Simulation summary

With r2SCAN, we obtain for the (110) surface of 3C-SiC [F-43m] (4.6 Å film, hydrogen-capped) an E<sub>vac</sub> − E<sub>CBM</sub> of 2.30 eV. With PBE, we obtain for a 2D slab of ordered InTe<sub>0.5</sub>Se<sub>0.5</sub> a ΔE<sub>mix</sub> vs. isostructural 2D InSe and 2D InTe of 2.117 meV/atom. Calculations on a (11-20) slab of Hf<sub>2</sub>CN [No. 166] (8.0 Å thin film) with PBEsol yield an electronic density of states near the Fermi level (within about 0.2 eV) of 0.265 states/eV per atom. Calculations on a Ge<sub>Si</sub> center (4-fold site) in ZrCuSi<sub>2</sub> [No. 129] (-1% biaxial strain in the (001) plane (indexed on the ordered cell), 1 in 16) with PBE yield an electronic density of states near the Fermi level (within about 0.4 eV) of 0.344 states/eV per atom. Calculations on KScBr<sub>4</sub> [No. 65] with PBE yield a heat of formation of -1.80 eV atom⁻¹. With PBEsol, we obtain for a (100) slab of HfO<sub>2</sub> [No. 137] (7.1 Å thin film) an ionization energy of 5.82 eV. Calculations on ordered InSe<sub>0.5</sub>S<sub>0.5</sub> [No. 160] with LDA yield an electron effective mass of 0.07 m0. With MACE-MPA-0 (machine-learned potential), we obtain for L1₀-ordered AuAg a V/N of 18.0 Å^3/atom. Calculations on TiWN [No. 156] with PET-MAD-S 1.6 (machine-learned potential) yield a V/N of 12.0 Å^3/atom. Calculations on a (100) slab of β-Ga<sub>2</sub>O<sub>3</sub> (17.9 Å thin film) with r2SCAN yield a calculated smallest direct gap of 2.877 eV. As measured, bulk Ga2O3 (β, C2/m) has a smallest direct gap of 4.9 eV (ARPES). With HSE06@PBE, we obtain for a (100) slab of ZnSiO<sub>3</sub> [No. 12] (5.9 Å thin film) an ionization energy of 8.59 eV. Calculations on a neutral V<sub>Al</sub> center (site 5 of 5) in NbMoAl<sub>10</sub> [No. 149] (relative to the pure elements, supercell of 36 atoms) with WC (remark: doubtful: it includes the strain energy of another functional's geometry) yield a formation energy of 2.31 eV. Calculations on the (010) surface of CsO [Immm] (6.4 Å film) with CHGNet 0.3.0 (machine-learned potential) yield an E<sub>surf</sub> of 0.02 J m⁻². With PBE, we obtain for a neutral V<sub>Ru</sub> center (site 1 of 2) in ScRu<sub>2</sub> [No. 194] (36-atom simulation cell) an electronic density of states near the Fermi level (within about 0.4 eV) of 1.042 states/eV per atom. Calculations on a (110) film of MgO (about 7 Å thick) with TPSS yield an ionization energy of 4.54 eV. With r2SCAN, we obtain for a P<sub>O</sub> center (site 1 of 4) in ordered Sn<sub>0.75</sub>Ge<sub>0.25</sub>O<sub>2</sub> [No. 47] (1 of 16 replaced) a substitution energy E<sub>sub</sub> of 6.31 eV.